First-principles data

| formula | symmetry | system | theory | remark | result |
|---|---|---|---|---|---|
| Sc5Si3 (scandium silicide) | P63/mcm, no. 193 | (0001)-oriented surface | r²SCAN | - | work function φ 2.65 eV |
| Cu2GeTe2S | Imm2, no. 44 | - | r²SCAN+rVV10 | - | shear modulus 26 GPa; Young's modulus of elasticity 69 GPa |
| LuFe2BC | Cmcm, no. 63 | (1 1 2)-oriented surface | r²SCAN | - | H adsorption energy (r2SCAN) -0.846 eV; CO adsorption energy (r2SCAN) -2.18 eV; difference in adsorption energy (H minus CO) at the r2SCAN level 1.33 eV |
| La2Pd4Cu3 intermetallic | C2/m, no. 12 | - | r²SCAN | - | volume 17.7 Å^3/atom |
| Pd3S | Cmcm | (112) surface | r²SCAN | - | C adsorption energy (r2SCAN) 2.588 eV; CH3 adsorption energy (r2SCAN) 0.65 eV; difference in adsorption energy (C minus CH3) at the r2SCAN level 1.93 eV |
| Gd4Al4O11 | Pm | - | r²SCAN (on a learned potential's structures, which DFT didn't relax again where its forces were small, with any size correction from that potential's own relaxations) | here with no correction for the supercell's size | Em(V_O) along the lowest-barrier path 1.52 eV |
| alpha-pentatantalum trisilicide | - | - | r²SCAN | - | average energy of a set of vacancies 1.76 eV |
| PdAu6 | R-3m | (10-10) surface | r²SCAN | - | specific surface energy 1.04 J/m² |
| CeRhAl intermetallic | Pnma, no. 62 | - | r²SCAN | - | shear modulus 32 GPa; Young's modulus of elasticity 87 GPa |
| Au3Ga(NO2)4(NO3)16 | P-1, no. 2 | (0 1 1)-oriented surface | r²SCAN+rVV10 | may be polar | specific surface energy 0.30 J/m² |
| Tl2Ti3Sn(PO4)6 | R3 | - | HSE | - | calculated Eg 4.18 eV |
| AlGeTe | R-3m, no. 166 | - | r²SCAN | - | mass density 4.33 g/cm^3; decomposition energy (negative if stable) -39 meV atom⁻¹; cohesive energy 3.60 eV per atom |
| Sc3Ni2 intermetallic | P-1, no. 2 | (0 1 -1)-oriented surface, without spin polarization | r²SCAN | - | work function φ 3.06 eV |
| Sc2IrCd | Pmmm | - | r²SCAN | - | mass density 8.55 g/cm^3; decomposition energy (negative if stable) 0 meV atom⁻¹; cohesive energy 4.80 eV per atom; N(EF) 0.49 per eV per atom |
| La2Zr3Ge4 (lanthanum zirconium germanide) | Pnma, no. 62 | - | r²SCAN | - | incompressibility 94 GPa |
| Ti3Pd5 intermetallic | P4/mmm, no. 123 | (1 1 2)-oriented surface | r²SCAN | - | work function φ 4.04 eV |